Calculated properties

α-cristobalite SiO₂ (101) with silanol number αOH = 4.9 nm⁻² (single silanols), surface O atom (bonded to Si, and to B of the adsorbate; 0.3 Å below the adsorbate-free surface's top heavy atom) beside the adsorbed product of the step O-H* + B2H6 → O-B2H5* + H2, surface coverage 0.61 nm⁻² / r²SCAN+rVV10 (remark: the product may have lower forms) / r(O-Si): 1.62 Å / O(surface)-B(adsorbate) bond distance: 1.37 Å